Computed values

* MgZnO<sub>2</sub> [Pmc2<sub>1</sub>], Ag dopant on a Mg site, ordered phase of the alloy: DD-RSH-CAM shortest Ag–O separation, defect charge -1 2.29 Å, off-center distance of the Ag dopant, charge state -1 0.14 Å